DFT results

m-HfO2, nearest-neighbor Si_Hf–Sn_Hf pair, charge 0, C1 symmetry | HSE06 at r2SCAN's lattice | mean separation of the defect's silicon atom from 4 neighbouring oxygen atoms: 1.663 Å
Ga1 In1 O4 Zn1 (P2/m), nearest-neighbor Mg_Zn–Si_Ga pair, Ga and Zn ordered in rows, charge +1, C1 symmetry | r2SCAN | mean separation of the defect's silicon atom from 4 neighbouring oxygen atoms: 1.660 Å | total spin magnetic moment: 0 μB